Heusler Co2MnGa (space group Fm-3m), (110) surface by RPBE (remark: on (110)) -> RPBE activation energy for H2S dissociation from the gas phase 0.00 eV
ZrPd4Au4 (space group I4/mmm), (301) surface by RPBE (remark: on (301), with the saddle 0.38 eV below the gas) -> RPBE activation energy for H2S dissociation from the gas phase 0.00 eV
D023 Pd3In (114) surface by RPBE (remark: on (114), with the saddle 0.12 eV below the gas) -> RPBE activation energy for H2S dissociation from the gas phase 0.00 eV